Calculated properties

PBEsol ΔSCF on r2SCAN geometries run on cubic Sc₂O₃ (Ia3̄), (V_O + Al_Sc) complex, charge +2, on the Sc site with 6 O at 2.08 to 2.16 Å, atom: Al with 5 O at 1.82 to 1.95 Å, part of the defect (remark: such values missed their lab check, which had only other elements) finished: Al 2p BE shift referenced to the aluminum-on-scandium defect with charge 0 = 0.44 eV
optB86b-vdW on r2SCAN geometries run on TiN (Fm-3m), Cd migration by the vacancy mechanism, on N's site, paired with a vacancy of N, rich limits set by the pure elements or spontaneous vacancies, ignoring other compounds (remark: the same calculation in r2SCAN missed its lab check; diffusion in real samples may be far faster) finished: diffusion activation energy at the equilibrium vacancy concentration under Ti-rich conditions = 3.22 eV, diffusion activation energy at the equilibrium vacancy concentration under N-rich conditions = 5.74 eV
PBEsol on r2SCAN geometries run on initially bare Al(111), then modified (added Cl: 10.9 per nm²), recoil ejection of AlCl from the surface, kick along the outward normal to the group fragment of 1 Al and 1 Cl as a whole with ligands that it shared with its neighbours, which has 7 Al-Al and 1 Cl-Al bonds to the surface and whose Al lies 5.66 Å below the highest atom, 0.83 nm² cell at 0 K (remark: the same calculation in r2SCAN missed its lab check on differences between elements' cohesive energies) finished: frozen-atom removal energy (to take neutral fragment of 1 Al and 1 Cl far away with every atom frozen) = 2.64 eV
HSE06 run on ZrSiO₄ (I4₁/amd), (P_Si + La_Zr) complex, in its lowest form at each charge (remark: not checked against measurements) finished: lowest principal value of the force dipole tensor at defect charge q = -2, Fermi level at the top of the valence band (positive when it dilates the crystal) = 28.2 eV, intermediate principal value of the elastic dipole tensor (positive = expansive) for charge state -2, Fermi level at the VBM = 31.8 eV, largest eigenvalue of the defect force-dipole tensor at charge -2, with the Fermi level at the valence band edge (positive when the defect expands the lattice) = 41.1 eV
r2SCAN+rVV10 run on H-precovered AlN(0001), reaction GaCl(g) + H* → GaHCl* (insertion in a surface bond) at a surface Al atom, H on three top atoms in four, 1.00 nm² cell (remark: not checked against measurements; a lower path may exist; other bonds change too) finished: activation barrier from the start of the path = 2.48 eV, transition-state energy relative to the separated reactants = -0.14 eV, reverse reaction barrier = 2.34 eV
LDA run on Mn at the Σ5 (001) twist grain boundary in fcc Cu, substituting for Cu, 3.13 solute atoms per nm² finished: manganese solute magnetic moment = 3.67 Bohr magnetons
ωB97M-V with measured sublimation enthalpies run on reaction 1/2 [RhCl(PF3)2]2(g) + 1/2 HCHO(g) → Rh(s) + 2 PF3(g) + 1/2 CO(g) + HCl(g) (remark: this method missed its lab check) finished: change in enthalpy on reaction, ΔH, at 298 K = 0.65 eV
PBEsol ΔSCF on HSE06 geometries run on amorphous Al₂O₃ film on amorphous In₃GaZn₂O₈, Ga atom (bonded to 4 O at 1.83 to 1.87 Å; 2.6 Å from the defect's centre; 6.1 Å into the amorphous In3GaZn2O8 from the interface) at an O vacancy (charge 0; 6.8 Å into the amorphous In3GaZn2O8 from the interface) in a stack (remark: atoms' shifts narrowly missed their lab check; one small model of the interface; includes a wider rearrangement of the stack; atoms move off their sites) finished: core-level shift (CLS) of Ga 2p from its mean binding energy inside the pristine (defect-free) amorphous In₃GaZn₂O₈ = -0.35 eV, initial-state contribution to the Ga 2p core-level shift relative to the mean line position inside defect-free amorphous In₃GaZn₂O₈ = -0.33 eV, Ga 2p final-state shift, referenced to the mean peak position in the interior of the pristine amorphous In₃GaZn₂O₈ = -0.02 eV
LAK on r2SCAN geometries run on amorphous In-Ga-Zn oxide (In:Ga:Zn = 5:1:6), In atom (bonded to 5 O; to 6 O without the defect; 2.56 Å from the defect) at an O vacancy (charge 0; the missing O was bonded to 3 In; nearest metals In at 1.5 Å, In at 2.2 Å, In at 2.6 Å, In at 3.5 Å and Zn at 3.5 Å) (remark: such values missed their lab check, which had only other elements; a learned potential made the glass; includes a lasting rearrangement of the glass; the sign means little, as η is near 1) finished: C_Q(¹¹⁵In) = 276 MHz
r²SCAN run on β-Si₃N₄ (P6₃/m), (Hf_Si + C_Si) complex, charge 0 finished: N Bader charge (one atom, 0.9 Å from the defect center) = -1.78 e, N Bader charge (one atom, 1.9 Å from the defect center) = -2.17 e, N Bader charge averaged over 2 atoms located 2.4 Å from the center of the defect = -1.83 e, Si Bader charge (one atom, 2.6 Å from the defect center) = 3.09 e, N Bader charge averaged over 2 atoms located 2.9 Å from the center of the defect = -2.12 e, Si Bader charge averaged over 2 atoms located 3.0 Å from the center of the defect = 3.06 e
RPBE//r2SCAN+rVV10 run on adsorbate-free Si(001)-(2×1) strained biaxially by +3.0% in the surface plane, reaction Bi (second layer) + Si (top layer) → Bi (top layer) + Si (second layer) (direct exchange between the top two layers; the two bonded atoms swap places directly, with no adatom or vacancy to help), 2.51 nm² cell (remark: not checked against measurements; a bare dimer is flat rather than buckled in some state; on this stretched face a flat dimer may be lower) finished: reaction energy to the product, at the best site found = -1.30 eV
r²SCAN run on amorphous indium zinc oxide with an atomic In:Zn ratio of 5:1, O atom (bonded to 3 In; 3.24 Å from the defect) at interstitial H (charge -1; as a hydroxyl; nearest metals Zn at 2.4 Å, Zn at 2.4 Å, Zn at 2.5 Å, In at 2.5 Å and In at 3.1 Å) (remark: not checked against measurements; a learned potential made the glass; metals trap two of the electrons, and in HSE06 such forms are almost never as stable as charge +1; includes a lasting rearrangement of the glass; without the cell's charged background, about 0.2 eV higher per unit of positive charge; with the core hole its sign may differ) finished: initial-state ΔBE(O 1s) vs. the O mean in the defect-free film = -0.43 eV, O 1s BE shift (initial state only, same atom, defective minus pristine) = 0.07 eV
CCSD(T)//ωB97X-D3(BJ) run on gas-phase dissociation AlCl2(dmp) → AlCl2 + dmp, dmp: 3-dimethylaminopropyl (remark: not checked against measurements) finished: bond cleavage energy at 0 K = 4.85 eV
B3LYP-D4/C-PCM run on the intermediate in the aqueous oxidation of the Si-C bond of Si(OH)2F-CH2SiH3 (a cluster model of SiC or SiCO) by peracetic acid, 3 further explicit waters, etchant at 1 mol/L, multistep oxidation; at this point: adduct finished: Si–C_LG distance (LG: leaving group) = 1.875 angstrom
rev-vdW-DF2 run on solid Cr(C9H12O3)(CO)3 (C9H12O3 has SMILES COc1cc(OC)cc(OC)c1), molecular crystal, space group R3c, 2 formula units per primitive cell (remark: this method missed its lab check on differences between like compounds) finished: ΔZPVE (solid → vapor) = -6.3 kJ mol⁻¹
r²SCAN run on amorphous In-Ga-Zn oxide (In:Ga:Zn = 1:4:1), O atom (bonded to 1 In and 2 Ga; 2.99 Å from the defect) at an O vacancy (charge 0; the missing O was bonded to 3 Ga and 1 Zn; nearest metals Ga at 1.4 Å, Ga at 1.8 Å, Ga at 2.4 Å, Zn at 2.5 Å and Ga at 3.7 Å) (remark: not checked against measurements; a learned potential made the glass; with the core hole its sign may differ) finished: initial-state ΔBE(O 1s) vs. the O mean in the defect-free film = -0.17 eV, O 1s BE shift (initial state only, same atom, defective minus pristine) = -0.06 eV